Calculated properties

| compound | case | theory | remark | result |
|---|---|---|---|---|
| COH(ads) → CO(ads) + H(ads) on HfSi(210) (Si termination, b < c < a setting) | - | RPBE//rev-vdW-DF2 | - | activation energy from the adsorbed reactant 0.62 eV |
| reaction Al(C2H5)2(EtCp)* → Al(C2H5)2* + (EtCp)* on Al/Ru-terminated RuAl(110) | - | rev-vdW-DF2 | this method missed its lab check; an adsorbate's ring lies on the surface, and has nearly left its metal | activation energy from the adsorbed reactant 0.16 eV |
| reaction (CH<sub>3</sub>)<sub>3</sub>CNH<sub>2</sub>* → CH<sub>3</sub>C(CH<sub>2</sub>)(CH<sub>3</sub>)NH<sub>2</sub>* + H* on Ru(0001) precovered with 1.3 hfac per nm² | 1.59 nm² cell, hfac: hexafluoroacetylacetonate | rev-vdW-DF2 | this method missed its lab check on clean surfaces' barriers | activation energy from the adsorbed reactant 0.51 eV |
| H<sub>2</sub>O* dissociation to OH* and H* on Ir(111) with 1.9 preadsorbed methylcyclopentadienyl groups per nm² | surface cell area 1.61 nm² | r2SCAN+rVV10//rev-vdW-DF2 | the same calculation in rev-vdW-DF2 missed its lab check on clean surfaces' barriers | activation energy from the adsorbed reactant 0.67 eV; reverse activation barrier from the separately adsorbed products 0.69 eV |